Simulation summary

formula & space group & system & measured & theory & remark & result \\
\hline
cubic Cs₂PoI₆ & Fm3̄m, cubic & - & - & r2SCAN+D3(BJ)-ATM & - & ε∞ (isotropic average) 4.704; long-wavelength refractive index n∞ averaged over polarisation directions 2.169; birefringence (ne − no) 0.000 \\
rhombohedral AgAu₃Al₄O₈ & R3̄m, rhombohedral & - & - & r2SCAN+D4 & doubtful & ε∞ (isotropic average) 6.927; long-wavelength refractive index n∞ averaged over polarisation directions 2.632 \\
orthorhombic MgTiO₃ & Cmcm, orthorhombic & - & MgTiO3 (geikielite (hexagonal), R-3): refractive index = 2.19 (mean index) & DFT-PBEsol & - & ε∞ (isotropic average) 5.756; long-wavelength refractive index n∞ averaged over polarisation directions 2.399 \\
Cs2AgBiBr6 & Fm-3m & +2% biaxial strain in the (111) plane & - & DFT-PBEsol & - & ε∞ (isotropic average) 5.391; long-wavelength refractive index n∞ averaged over polarisation directions 2.322; birefringence (ne − no) -0.008 \\
hexagonal RbCoO₂ & P6₃/mmc, hexagonal & - & - & DFT-PBEsol & doubtful & ε∞ (isotropic average) 8.909; long-wavelength refractive index n∞ averaged over polarisation directions 2.985 \\
cubic double perovskite Ba₂UZnO₆ & - & +4.5% biaxial strain in the (001) plane, other dimensions held & - & EV93 & - & ε∞ (isotropic average) 4.544; long-wavelength refractive index n∞ averaged over polarisation directions 2.132 \\
rhombohedral NaNCO & R3m, rhombohedral & +2.4% biaxial strain in the (0001) plane & unstrained NaNCO (F5_1 type, R3m): refractive index = 1.389 (at 589 nm, in the basal plane) & DFT (LDA) & - & ε∞ (isotropic average) 2.200; long-wavelength refractive index n∞ averaged over polarisation directions 1.483; birefringence (ne − no) 0.265 \\
trigonal Cd₃Mg₃SSe₅ & P3m1, trigonal & - & - & DFT-PBEsol & doubtful & ε∞ (isotropic average) 5.876; long-wavelength refractive index n∞ averaged over polarisation directions 2.424 \\
trigonal InYAl₂N₄ & P3m1, trigonal & -3% biaxial strain in the (0001) plane & - & DFT-PBEsol & doubtful & ε∞ (isotropic average) 6.418; long-wavelength refractive index n∞ averaged over polarisation directions 2.533 \\
CsKNaYCl6 & F-43m & - & - & DFT-PBEsol & - & ε∞ (isotropic average) 2.759; long-wavelength refractive index n∞ averaged over polarisation directions 1.661; birefringence (ne − no) 0.000 \\
trigonal Cd₃MgSSe₃ & P3m1, trigonal & - & - & DFT-PBEsol & doubtful & ε∞ (isotropic average) 6.650; long-wavelength refractive index n∞ averaged over polarisation directions 2.579 \\
orthorhombic BeZnSeTe & Pmm2, orthorhombic & -3% biaxial strain in the (010) plane & - & DFT-PBEsol & doubtful & ε∞ (isotropic average) 7.745; long-wavelength refractive index n∞ averaged over polarisation directions 2.783 \\